{"compound": "Al-terminated RuAl(100) with one Ru atom 4.3 Å below the surface replaced by Zr", "method": "rev-vdW-DF2", "height of Zr above the clean surface's top atoms [Å]": -4.25, "displacement of Zr from the lattice site [Å]": 0.05, "distance from Zr to the nearest Al [Å]": 2.78, "distance from Zr to the nearest Ru [Å]": 2.86, "Bader charge of Zr [e]": 1.13, "largest displacement of a host atom [Å]": 0.24}
{"compound": "amorphous Al2O3 film surface with an areal OH density of 7.2/nm²", "system": "reaction O-H* + MoOF4 → O-MoOF3* + HF, 1.11 nm² cell", "method": "rev-vdW-DF2//r2SCAN+rVV10", "remark": "not checked against measurements; one patch of a glass that a learned potential made; other bonds change too; the slab has a lower form", "reaction energy (from the separated reactants to the adsorbed products) [eV]": -1.30, "reaction energy (from the separated reactants to the separated products) [eV]": -0.93, "desorption energy of the gaseous product [eV]": 0.37}
{"compound": "dissociative electron ionisation of an isolated GeF3Cl molecule into GeF3⁺, atomic chlorine and 2 outgoing electrons", "method": "ωB97M-V//ωB97X-D3(BJ)", "remark": "not checked against measurements", "thermochemical threshold energy at 0 K [eV]": 14.08}
{"compound": "surface dissociation step Hf(NH2)Cl* + * → Hf(NH2)* + Cl* on Hf/N-terminated HfN(100)", "method": "harmonic transition-state theory on r2SCAN+rVV10//rev-vdW-DF2", "remark": "the same calculation in rev-vdW-DF2 missed its lab check on barriers; the program warned about an electronic state", "log10 of the forward rate constant in s⁻¹ (200 °C)": 0.0, "log10 of the forward rate constant in s⁻¹ (300 °C)": 2.2, "log10 of the forward rate constant in s⁻¹ (400 °C)": 3.8, "log10 of the backward rate constant in s⁻¹ (300 °C, per site at unit coverages)": 9.6}
{"compound": "reaction Al(C2H5)(EtCp)* → Al(EtCp)* + C2H5* on Al/Co-terminated CoAl(110)", "method": "rev-vdW-DF2", "remark": "this method puts whole depositions too far uphill; the program warned about an electronic state", "reaction energy (each species adsorbed separately) [eV]": 0.28}
{"compound": "InGaZnO4 (amorphous)", "system": "O atom (of a hydroxyl; neighbours Ga at 1.88 Å (which has 4 O), Zn at 2.27 Å (5 O); H at 0.983 Å; 0.98 Å from the defect) at interstitial H (charge -1; as a hydroxyl; nearest metals Zn at 2.2 Å, Ga at 2.4 Å, Ga at 2.6 Å, In at 2.7 Å and Ga at 3.1 Å)", "method": "LAK ΔSCF on r2SCAN geometries", "remark": "a learned potential made the glass; the structure isn't a minimum in HSE06; metals trap two of the electrons, and in HSE06 such forms are almost never as stable as charge +1; includes a lasting rearrangement of the glass; without the cell's charged background, about 0.2 eV higher per unit of positive charge", "core-level O 1s binding-energy shift (relative to its element's mean in the defect-free film) [eV]": 1.32}
{"compound": "amorphous mixed oxide of indium, gallium and zinc in the atomic proportions 1:3:2", "system": "O atom (bonded to 1 In and 2 Ga; 2.45 Å from the defect) at an O vacancy (charge +2; the missing O was bonded to 2 In and 1 Ga; nearest metals Ga at 2.0 Å, Ga at 2.4 Å, In at 2.4 Å, In at 3.0 Å and Ga at 3.0 Å)", "method": "LAK on r2SCAN geometries", "remark": "such values missed their lab check; a learned potential made the glass; includes a lasting rearrangement of the glass", "quadrupole coupling C_Q of ¹⁷O [MHz]": 5.01}
{"compound": "added K atom in a-SiN:H (H content 20 at.%)", "system": "charge 0, mean over cells", "method": "r2SCAN+rVV10 on r2SCAN geometries", "remark": "not checked against measurements; the glass is a bond-switching model; charge or spin leaves the guest in some cells; a lower path may be missing; the guest binds to a flaw of the glass in some cells", "barrier to migrate 10 Å from its lowest site [eV]": 2.22}
{"compound": "non-polar orthorhombic (Pbcn) HfO2 with Mo on 12.5% of the cation sites and compensating vacancies on 6.25% of the cation sites", "system": "stress-free, one quasi-random Hf26Mo4O64 cell", "method": "r2SCAN+rVV10", "mean Bader charge of Mo [e]": 2.86, "mean Bader charge of Hf [e]": 2.73, "mean Bader charge of O [e]": -1.29}
{"compound": "CH3-functionalized α-cristobalite SiO2(101) with 4.9 Si–CH3 sites/nm²", "system": "surface C atom (bonded to 3 H, and to N of the adsorbate; 2.3 Å above the adsorbate-free surface's top heavy atom) beside reacted Sn(NMe2)4 (split into C7H21N3Sn (with CH3 from the slab, with no bond to the surface) and C2H6N (on Si)), coverage 0.61 per nm²", "method": "r2SCAN+rVV10", "remark": "other products may be lower", "shortest bond length C-H [Å]": 1.09, "longest bond length C-H [Å]": 1.10, "bond length C-N (to the adsorbate) [Å]": 1.46}
{"compound": "freestanding (011)-oriented HfO2 thin film 8 cation layers thick, cut from the ferroelectric orthorhombic Pca2_1 phase", "system": "polar axis c, with 1 × (O replaced by N on the positive face and H⁺ added on the negative face) per 37 Å² cell", "method": "r2SCAN on r2SCAN+rVV10 geometries", "remark": "not checked against measurements", "surface energy (mean of both faces, relative to the crystal and free NH3 and H2O at 0 K) [J/m2]": 1.97, "energy relative to the bulk monoclinic (P21/c) phase and free NH3 and H2O at 0 K [meV per cation]": 632.2, "energy of the crystal that it was cut from relative to the bulk monoclinic (P21/c) phase [meV per cation]": 61.7}
{"compound": "the reaction cyclo[CH2CH2CH2CHCHCH]* → chd* + H* on Ir(211)", "system": "chd: 1,3-cyclohexadiene", "method": "RPBE//rev-vdW-DF2", "remark": "not checked against measurements", "reaction energy (each species adsorbed separately) [eV]": -0.43}
{"compound": "gaseous Mo(PhEt)⁻", "system": "doublet, anion of: (ethylbenzene)molybdenum", "method": "B2GP-PLYP-D3(BJ)//ωB97X-D3(BJ)", "electronic energy of the quartet relative to the doublet [eV]": 0.50}
{"compound": "Pt", "space_group": "Fm-3m, cubic", "system": "unsupported Ø 0.73 nm nanowire with [111] axial orientation, made, 19 atoms per repeat, 300 K, current along the wire", "method": "RPBE on rescaled PBEsol geometries", "remark": "not checked against measurements", "ballistic conductance (Fermi level shifted by -0.2 eV) [G₀]": 4.77, "ballistic conductance (Fermi level shifted by -0.1 eV) [G₀]": 5.68, "ballistic conductance (Fermi level shifted by +0.1 eV) [G₀]": 5.59, "ballistic conductance (Fermi level shifted by +0.2 eV) [G₀]": 4.78}
{"compound": "gas-phase reaction MoF6 + SiH4 → MoHF5 + SiH3F", "method": "ωB97M-V//PBE0-D3(BJ)", "remark": "not checked against measurements", "activation enthalpy at 298 K (one step, from separated reactants) [kJ/mol]": 92.3, "Gibbs energy of activation at 298 K and 1 bar (one step, from separated reactants) [kJ/mol]": 132, "Gibbs energy of activation at 500 K and 1 bar (one step, from separated reactants) [kJ/mol]": 160, "Gibbs energy of activation at 700 K and 1 bar (one step, from separated reactants) [kJ/mol]": 188}
{"compound": "otherwise H-covered Si(110)", "system": "gain peak (mostly the symmetric Si-H stretch of SiH3 bonded to Ge) in the infrared difference spectrum (after less before, reacting groups only, field normal to the surface, 20 cm-1 line width) of the step Si2H6(g) → SiH3* + SiH3* (at two bonded surface atoms (bare Ge and bare Ge)), 1.3 nm² cell", "method": "r2SCAN+rVV10", "remark": "not checked against measurements; this method's intensities are noisy on Si and Ge, and weak ones by twofold or more; the product may have lower forms", "infrared intensity gained (per cell, as that of one line of the same height) [km/mol]": 44}
{"compound": "gas-phase negative ion formation via e⁻ + HfCl3I → HfCl2I + Cl⁻", "method": "PBE0-D3(BJ)//ωB97X-D3(BJ)", "remark": "not checked against measurements", "thermochemical threshold energy at 0 K [eV]": 1.66}
{"compound": "HfCo2Si2", "space_group": "I4/mmm, tetragonal", "system": "(001) top surface, current along [100], single crystal with fully diffuse surfaces", "method": "r2SCAN + a Boltzmann size-effect model", "remark": "not checked against measurements; its bulk resistivity comes from a calculation that missed its lab check", "square-wire resistivity at 295 K (5 nm wide) [μΩ cm]": 54.6, "square-wire resistivity at 295 K (10 nm wide) [μΩ cm]": 36.7, "square-wire resistivity at 295 K (20 nm wide) [μΩ cm]": 27.1}
{"compound": "propene adsorbed on bare Cu(111)", "system": "coverage 1.14 per nm², intact", "method": "rev-vdW-DF2", "remark": "the same calculation in r2SCAN+rVV10 missed its lab check", "adsorption energy (negative if bound) [eV]": -0.44}
{"compound": "Al3Ta film grown by thermal ALD from sequential Ta(CH3)3Cl2 and AlH(CH3)2 exposures, in that order, on Al-terminated Al3Ta(110)", "system": "doses: 10 Pa for 2 s then 100 Pa for 10 s, with 5 s purges", "method": "a mean-field microkinetic model on r2SCAN+rVV10//rev-vdW-DF2 (worse than guessing on published processes)", "remark": "this model missed its lab check; growth from the precursor alone may be false; the model has no sink for the precursor's carbon, so any that stays limits growth; saturation is unsure, as dense layers rebuild the surface; no growth of Al3Ta, with solid TaC favoured; that may be false, as this functional puts deposition too far uphill", "net Al growth per cycle (100 °C) [atoms/nm²]": 0.00, "net Ta growth per cycle (100 °C) [atoms/nm²]": 0.00}
{"compound": "amorphous mixed oxide of indium, gallium and zinc in the atomic proportions 2:2:1", "system": "O atom (bonded to 2 In and 1 Zn at 1.92 to 2.08 Å), defect-free, quenched sample 4", "method": "DFT-r2SCAN", "remark": "such values missed their lab check; a learned potential made the glass", "quadrupole coupling C_Q of ¹⁷O [MHz]": 4.73, "field-gradient asymmetry η": 0.75}
{"compound": "bimolecular gas-phase abstraction step H + AlH(CH3)2 → Al(CH3)2 + H2", "method": "ωB97M-V//ωB97X-D3(BJ)", "reaction enthalpy at 298 K [kJ/mol]": -67.7, "Gibbs energy of reaction at 100 °C and 1 bar [kJ/mol]": -71.5, "Gibbs energy of reaction at 200 °C and 1 bar [kJ/mol]": -72.6, "Gibbs energy of reaction at 300 °C and 1 bar [kJ/mol]": -73.6, "Gibbs energy of reaction at 400 °C and 1 bar [kJ/mol]": -74.6}
{"compound": "gas-phase dissociative ionization e⁻ + SnMe3Et → SnMe3⁺ + C2H5 + 2 e⁻", "method": "PBE0-D3(BJ)//ωB97X-D3(BJ)", "remark": "not checked against measurements", "thermochemical threshold energy at 0 K [eV]": 8.97}
{"compound": "gas-phase dissociative ionization e⁻ + EtCHO → CH2CHO⁺ (rearranged) + CH3 + 2 e⁻", "system": "parent molecule: propanal", "method": "CCSD(T)//ωB97X-D3(BJ)", "thermochemical threshold energy at 0 K [eV]": 12.61}